compound  space group  system  lab value  theory  remark  result
SrVN2  P4/nmm  at 20 GPa  -  GGA-PBEsol  -  calculated bandgap 0.00 eV
AlAs2Ga2N  #156  -  -  GGA-PBEsol  -  formation energy -0.21 eV/atom
DyPt2Si2  #129  -  -  GGA-PBEsol  -  largest single-site spin moment (m_max) 4.698 μB
CGe7  #156  -  -  GFN1-xTB (tight binding)  without LO-TO splitting  highest Γ-point phonon frequency 522 cm-1
thortveitite-type Mn2O7V2  -  uniaxial strain ∥ [010]: +2.4%  -  GGA-PBE  -  maximum first-shell bond length around vanadium 1.806 Å; mean transverse normal strain -0.856 %
ordered Cd0.5Zn0.5Te  #156  uniaxial strain ∥ [11-20]: -1%  -  r²SCAN  -  harmonic mean of the directional hole effective masses 0.253 m_0
GdHgMgPt  #216  -  -  r²SCAN  doubtful: it includes the strain energy of another functional's geometry  formation energy -0.71 eV/atom
As2GaIn2Sb  #156  applied [1-100]–[0001] shear of +3.6%  -  r²SCAN  -  N(E) within ~0.2 eV of E_F 0.042 states/eV per atom
Na2O5Si2  #123  -  Na2O5Si2 (amorphous): shear modulus 22.9 GPa, Young's modulus 60.3 GPa  SevenNet-l3i5 (machine-learned potential)  doubtful: the cell is unstable against strain in DFT  G_Hill 84.39 GPa; polycrystalline Young's modulus (Hill) 202.0 GPa; C11 137.9 GPa; C12 73.03 GPa; C13 59.14 GPa; C33 436.1 GPa
NaS2Yb  #166  same cell size and shape as NaYbSe2  -  GGA-PBE  -  lowest Γ-point phonon frequency excluding acoustic modes (imaginary reported as negative) 71.85 cm-1; ⟨ε_∞⟩ 4.853; n_avg (long-wavelength limit, mean over directions) 2.203; n_e − n_o -0.300
CoFe4NiPd2  #160  -  -  DFT-LDA  -  atomic volume 11.8 Å³ per atom
HfO2  P42/nmc  +1.6% biaxial strain in the (001) plane  unstrained HfO2 (phase not stated): electronic permittivity 4 (from refractive index squared)  GGA-PBEsol  -  ⟨ε_∞⟩ 5.151